interstitial N diffusion along the (101) twin boundary in C54-type TiSi2, a < b < c; PBEsol (remark: not checked against measurements); segregation energy from the same defect in bulk TiSi2 (negative if bound): -0.57 eV